## Ti4Co2Al3Ga3 [I4/mmm]
GGA-PBEsol results
mixing energy relative to Ti2CoAl3 and Ti2CoGa3 in the P4/mmm structure: -3.549 meV atom⁻¹
VRH Poisson's ratio: 0.255
polycrystalline longitudinal sound velocity: 6.506 km/s
transverse sound velocity v_t of the polycrystalline aggregate: 3.734 km/s
Debye temperature from elastic constants: 511.7 K